- Zn2SeO3 [Pn-3m, no. 224]: r2SCAN crystal density 5.728 g/cc, mean nearest-neighbour distance 2.298 Å, unit-cell parameter a 5.307 Å, O–neighbour distance averaged over the 4 closest atoms 2.298 Å, Se–neighbour distance averaged over the 4 closest atoms 2.298 Å
- Ga2Al3PSb2As2 [C2, no. 5]: HSE06 crystal density 4.343 g/cc, mean nearest-neighbour distance 2.482 Å, unit-cell parameter a 5.825 Å, unit cell dimension b 29.06 Å, length of lattice vector c 5.826 Å, lattice angle β of the conventional cell 90.02 °
- Ca2SiGeO6 [Fm-3m, no. 225]: HSE06 crystal density 4.736 g/cc, mean nearest-neighbour distance 1.949 Å, unit-cell parameter a 7.295 Å, Si–neighbour distance averaged over the 6 closest atoms 1.780 Å, Ge–neighbour distance averaged over the 6 closest atoms 1.868 Å
- TaIrGe [Pnma, no. 62]: r2SCAN crystal density 15.94 g/cc, mean nearest-neighbour distance 2.520 Å, unit-cell parameter a 6.452 Å, unit cell dimension b 3.884 Å, length of lattice vector c 7.415 Å, Ir–neighbour distance averaged over the 4 closest atoms 2.473 Å
- La2CeIn2 [Immm, no. 71]: PBEsol crystal density 7.213 g/cc, mean nearest-neighbour distance 3.107 Å, unit-cell parameter a 5.122 Å, unit cell dimension b 7.334 Å, length of lattice vector c 7.937 Å, La–neighbour distance averaged over the 9 closest atoms 3.338 Å
- TaMn5 [Cmmm]: PBEsol crystal density 10.64 g/cc, mean nearest-neighbour distance 2.400 Å, unit-cell parameter a 3.998 Å, unit cell dimension b 11.91 Å, length of lattice vector c 2.987 Å, Mn–neighbour distance averaged over the 8 closest atoms 2.483 Å
- Ag4MoWO8 [F-43m, no. 216]: HSE06 crystal density 6.688 g/cc, mean nearest-neighbour distance 1.985 Å, unit-cell parameter a 9.411 Å, Mo–neighbour distance averaged over the 4 closest atoms 1.764 Å, W–neighbour distance averaged over the 4 closest atoms 1.785 Å
- Au4GeO4 [P42/n]: r2SCAN crystal density 10.83 g/cc, Ge–neighbour distance averaged over the 4 closest atoms 1.778 Å
- Ba2V2Ni2As3P [C2, no. 5]: r2SCAN crystal density 5.981 g/cc, mean nearest-neighbour distance 2.556 Å, unit-cell parameter a 5.642 Å, unit cell dimension b 13.07 Å, length of lattice vector c 5.643 Å, lattice angle β of the conventional cell 90.03 °
- Nb5CrW4 [Cm, no. 8]: r2SCAN crystal density 12.64 g/cc, mean nearest-neighbour distance 2.720 Å, unit-cell parameter a 13.26 Å, unit cell dimension b 4.522 Å, length of lattice vector c 5.541 Å, lattice angle β of the conventional cell 98.03 °
- Y4ScAlO9 [P21/c, no. 14]: PBEsol crystal density 4.547 g/cc, mean nearest-neighbour distance 2.000 Å, unit-cell parameter a 7.270 Å, unit cell dimension b 10.60 Å, length of lattice vector c 11.39 Å, lattice angle β of the conventional cell 107.8 °
- Ti2MnRh2AuAlGa [I212121]: r2SCAN crystal density 9.524 g/cc, mean nearest-neighbour distance 2.595 Å, unit-cell parameter a 5.992 Å, unit cell dimension b 5.994 Å, length of lattice vector c 12.62 Å, Ga–neighbour distance averaged over the 13 closest atoms 2.778 Å